Within PBEsol, AgAsO3 in C2/m is found to have a formation energy of -0.91 eV per atom.